First-principles data

We ran GGA-PBEsol on rutile-type zirconia (P42/mnm, tetragonal) (under 2 GPa) and found that its lowest optical phonon at the zone centre (negative if imaginary) is 100.5 cm⁻¹, its mean lattice thermal conductivity at 300 K is 17.69 W/(m K), its lattice thermal conductivity across the c axis at 300 K is 15.77 W/(m K), its lattice thermal conductivity along the c axis at 300 K is 21.53 W/(m K) and its mean lattice thermal conductivity at 300 K with a single isotope of each element is 17.93 W/(m K). When ZrO2 (cubic, Fm-3m) at ambient pressure is measured, the thermal conductivity is 2 W/(m K) (ceramic). When ZrO2 (fluorite, Fm-3m) at ambient pressure is measured, the thermal conductivity is 2.1 W/(m K). When ZrO2 (phase not stated) at ambient pressure is measured, the thermal conductivity is 2.1 W/(m K) (ceramic, 298 K).
When VPbO2 (R-3m, rhombohedral) (uniaxially strained by +1% along [11-20]) is calculated with r²SCAN (remark: doubtful: the cells may be in different spin or electronic states, so their differences needn't come from the stated change), the density of states within about 0.2 eV of the Fermi level is 0.478 states/eV per atom, the mean Fermi velocity is 3.653 10⁵ m/s, the spin polarisation near the Fermi level is 84.38 %, the energy relative to the unstrained cell is -3.510 meV/atom and the uniaxial stress, positive in tension is -1.178 GPa.
We ran r²SCAN on Ga2AlBAs4 (P-42m, tetragonal) and found that its electron effective mass is 0.22 m_e.
We ran r²SCAN on KAlSbH (R3m, rhombohedral) and found that its density is 2.995 g/cm³, its mean distance to the nearest neighbour is 2.191 Å, its lattice constant a is 4.361 Å, its lattice constant c is 19.07 Å and its mean distance from the K site to its 3 nearest neighbours is 2.772 Å.
We ran TPSS on L10 VPt (uniaxially strained by -2% along [001]) and found that its density of states within about 0.2 eV of the Fermi level is 0.702 states/eV per atom and its mean Fermi velocity is 4.429 10⁵ m/s.
When strontium orthostannate (Cmce, orthorhombic) is calculated with rigid-ion Morse (force field), the lowest optical phonon at the zone centre (negative if imaginary) is -69.62 cm⁻¹.
We ran HSE on HfTiMnCo (P4mm, tetragonal) (remark: without LO-TO splitting) and found that its highest zone-center phonon is 336 cm-1.
We ran r²SCAN+rVV10 on FeCu2In4 (I4/mmm) (remark: not the ground state) and found that its magnetic moment is 0.28 μB/atom.